DFT results

Calculations on an O atom (bonded to 2 In and 2 Zn; 3.77 Å from the defect) at an O vacancy holding two H (charge +2; as one H on metal and a hydroxyl; the missing O was bonded to 2 In and 2 Zn; nearest metals Zn at 1.9 Å, Zn at 2.0 Å, In at 2.3 Å, In at 2.7 Å and Ga at 3.5 Å) in reduced-density amorphous InGaZnO₄ (ρ = 5.24 g cm⁻³) with r2SCAN (remark: not checked against measurements; a learned potential made the glass; without the cell's charged background, about 0.2 eV higher per unit of positive charge; with the core hole its sign may differ) yield an initial-state O 1s binding-energy shift (relative to its element's mean in the defect-free film) of 0.43 eV and an initial-state O 1s binding-energy shift (relative to the same atom without the defect) of -0.05 eV.